DFT results

crystal & space group & functional & average QTAIM atomic volume of Rb [Å^3] & average QTAIM atomic volume of K [Å^3] & average QTAIM atomic volume of Ge [Å^3] & average QTAIM atomic volume of Se [Å^3] & average QTAIM atomic volume of S [Å^3] \\
\hline
RbKGeSe$_{2}$S & C2/m & r2SCAN+rVV10 & 29.5 & 22.1 & 14.8 & 43.1 & 33.9 \\